DFT results

Formula	Space group	Functional	ΔE_f [eV atom⁻¹]	experimental value
tetragonal Sn₃HfBi₄Ba₄K₄O₂₄	I4̄2m	DFT-r2SCAN	-2.00	-
tetragonal RhTcV₆	I4/mmm	DFT-r2SCAN	-0.33	-
monoclinic NiLaO₃	P2₁/m	DFT-HSE06	-2.35	-
monoclinic Mn₂SiP₄O₁₄	C2/c	r²SCAN+U	-2.53	-
B2 MnNi	Pm-3m	DFT-r2SCAN	-0.29	-
RbAg2Se2	I4/mmm	DFT-r2SCAN	-0.54	-
trigonal TaTiInO₆	P312	DFT-r2SCAN	-2.82	-
monoclinic La₁₈CsO₂₇	C2/m	DFT-r2SCAN	-3.52	-
K2NiO2	I4/mmm	DFT-r2SCAN	-1.34	-
CsLi3I4	Cmcm	DFT-r2SCAN	-1.44	-
trigonal LaRbSi₂Te₂O₁₂	P3̄	r²SCAN+rVV10	-2.26	-
rhombohedral MgPtB₂O₆	R3̄	DFT-r2SCAN	-2.13	-
WMoS4	P-6m2	DFT-r2SCAN	-0.94	-
2H-WTe₂	P6₃/mmc	r²SCAN+rVV10	-0.08	WTe2 (Pmn21): formation enthalpy -38 kJ/mol (single crystal, 298.15 K, fluorine combustion calorimetry)
α-Y₂Si₂O₇	-	DFT-r2SCAN	-3.50	-
Mg3Mo6As2Se6	R-3	DFT-r2SCAN	-0.67	-